Simulation summary

gaseous Ni(dmap)2⁺, cation of: bis(1-dimethylamino-2-propoxo)nickel by ωB97M-V//ωB97X-D3(BJ) → 2S+1 (ground state) 2
gaseous Ir(CO)(N2)⁺, cation of: carbonyl(dinitrogen)iridium by ωB97M-V//ωB97X-D3(BJ) → 2S+1 (ground state) 3
gaseous MoF3(OH)2 by ωB97M-V//PBE0-D3(BJ) → ground-state 2S+1 2
gaseous Fe(dmbd)(CO)2⁺, cation of: dicarbonyl(2,3-dimethylbutadiene)iron by ωB97M-V//ωB97X-D3(BJ) (remark: a ground state's spin is unsure) → 2S+1 (ground state) 2
gaseous GeH2(tBu)⁺, cation of: (tert-butyl)dihydridogermanium by ωB97M-V//ωB97X-D3(BJ) → 2S+1 (ground state) 1
gaseous Mo(iPrCp)H2⁻, anion of: dihydrido(isopropylcyclopentadienyl)molybdenum by ωB97M-V//ωB97X-D3(BJ) (remark: a ground state's spin is unsure) → 2S+1 (ground state) 5
gaseous Pd(C5Me5)2 by ωB97M-V//PBE0-D3(BJ) (remark: a ground state's spin is unsure) → ground-state 2S+1 1
gaseous IrHCl2, name: dichlorohydridoiridium by ωB97M-V//ωB97X-D3(BJ) → 2S+1 (ground state) 3
gaseous SeI by ωB97M-V//PBE0-D3(BJ) (remark: spin-orbit coupling is treated only roughly) → ground-state 2S+1 2
gaseous [MnCl2]2 by ωB97M-V//PBE0-D3(BJ) (remark: spin-contaminated; a ground state's spin is unsure) → ground-state 2S+1 1
gaseous CoCp(C2H4)⁻, anion of: (cyclopentadienyl)(ethylene)cobalt by ωB97M-V//ωB97X-D3(BJ) → 2S+1 (ground state) 2
gaseous Fe(CO)4, name: tetracarbonyliron by ωB97M-V//ωB97X-D3(BJ) (remark: a ground state's spin is unsure) → 2S+1 (ground state) 3